Calculated properties

Task: estimate the r2SCAN+rVV10 result for the (10-1) surface of HfSe3 [P21/m] (ending in half a plane of Se over Hf, half a plane of Se and Se).
Answer: surface energy per unit area 0.4 J m-2

Q: What does r²SCAN give for TiW(10-1) surface [P21/m] (Ti2W-terminated, with TiW2 beneath)?
A: The surface energy per unit area is 2.6 J m-2.

Q: What does r²SCAN give for La2AgSn2(010) surface [C2/m] (La2AgSn2-terminated, with La2AgSn2 beneath)?
A: The surface energy per unit area is 1.1 J m-2.

Q: What does r²SCAN give for the (101) surface of ZrCoSi [Pnma] (ending in Zr2Si over Co)?
A: The surface energy per unit area is 1.9 J m-2.

Q: What does r²SCAN give for ZrCuSi2(100) surface [P4/nmm] (ZrCuSi2-terminated, with ZrCuSi2 beneath)?
A: The surface energy per unit area is 2.0 J m-2.

Task: estimate the r²SCAN result for YCoGa(101) surface [Pnma] (Y-terminated, with YGa beneath).
Answer: surface energy per unit area 1.1 J m-2

Task: estimate the r²SCAN result for the (110) surface of BeAs2 [C2/c] (ending in 2 As over BeAs).
Answer: surface energy per unit area 0.9 J m-2

Q: What does r2SCAN+rVV10 give for Cu3In3SiSe8(100) surface [P-4] (terminated by a half-occupied layer of CuIn2, with 2 Se beneath)?
A: The surface energy per unit area is 0.7 J m-2.

Q: What does r²SCAN give for Ti3W(001) surface [P21/m] (Ti-terminated, with Ti and TiW beneath)?
A: The surface energy per unit area is 1.7 J m-2.

Task: estimate the r2SCAN+U result for beta-Ni2As2O7(111) surface (O-terminated, with O and Ni beneath).
Answer: surface energy per unit area 0.8 J m-2

Task: estimate the r²SCAN result for the (010) surface of MnB4 [Pnnm] (ending in B over B and Mn).
Answer: surface energy per unit area 3.2 J m-2

Task: estimate the r²SCAN result for the (001) surface of CaIr2Si2 [I4/mmm] (ending in half a plane of Ca over Si).
Answer: surface energy per unit area 1.4 J m-2

Q: What does r²SCAN give for Ga7AlP8(100) surface [F-43m] (terminated by a half-occupied layer of Ga, with 4 P beneath)?
A: The surface energy per unit area is 1.2 J m-2.

Task: estimate the r²SCAN result for the (01-12) surface of AuRhS2 [R-3m] (ending in S over AuRh).
Answer: surface energy per unit area 0.6 J m-2

Task: estimate the r²SCAN result for Li2U3O7(PO4)2(001) surface [I41/amd] (UO2-terminated, with 2 O beneath).
Answer: surface energy per unit area 0.4 J m-2

Q: What does r2SCAN+U give for Ba4MnTaO8(010) surface [Cmmm] (Ba2O2-terminated, with MnTaO4 beneath)?
A: The surface energy per unit area is 0.5 J m-2.

Task: estimate the r²SCAN result for the (001) surface of AgHg2GaS4 [I-42m] (ending in half a plane of Hg over 2 S).
Answer: surface energy per unit area 0.2 J m-2

Task: estimate the r²SCAN result for Fe4Ga(110) surface [I4/m] (terminated by a half-occupied layer of Ga, with Fe beneath).
Answer: surface energy per unit area 2.1 J m-2

Q: What does r²SCAN give for SrNi2Ge2(101) surface [I4/mmm] (Ge-terminated, with Ni beneath)?
A: The surface energy per unit area is 1.0 J m-2.

Q: What does r2SCAN+rVV10 give for Y6GaTe5(010) surface [C2/m] (Te-terminated, with Te and 2 Y beneath)?
A: The surface energy per unit area is 0.8 J m-2.

Q: What does r²SCAN give for YAu(110) surface [Cmcm] (Au-terminated, with Y beneath)?
A: The surface energy per unit area is 1.2 J m-2.

Q: What does r2SCAN+rVV10 give for W3Se4S2(0001) surface [P-6m2] (Se-terminated, with W, Se and S beneath)?
A: The surface energy per unit area is 0.1 J m-2.

Q: What does r2SCAN+U give for a (01-1)-oriented surface of steedeite (NaMn2H2Si3BO11) (O-terminated, with H (out of HO), O, H, O (out of HO) and SiO beneath)?
A: The surface energy per unit area is 0.8 J m-2.

Task: estimate the r²SCAN result for Zn4B6O12Se(110) surface [I-43m] (terminated by a half-occupied layer of B, with 2 O beneath).
Answer: surface energy per unit area 1.4 J m-2